orthorhombic Ba2Ag (Amm2) by PET-OMat-S (machine-learned potential) -> modulus of rigidity (Hill average) 7.28 GPa, modulus of elasticity (Hill average) 18.49 GPa, VRH Poisson's ratio 0.269, polycrystalline longitudinal elastic wave velocity vl 2.303 km s⁻¹, polycrystalline transverse sound velocity 1.294 km s⁻¹, Debye temperature derived from elastic moduli 117.4 K
hexagonal SiGe (P-6m2), at 1.5 GPa by r2SCAN -> volume 20.9 Å^3/atom
tetragonal LiGaS2 (I-42d) by r2SCAN -> lowest optical-branch frequency at the BZ center (negative for an imaginary mode) 122.3 cm-1
orthorhombic W2NbCN2 (Imm2) by r2SCAN -> electron-phonon mass enhancement parameter λ 0.435, electron mean free path at room temperature 6.429 nm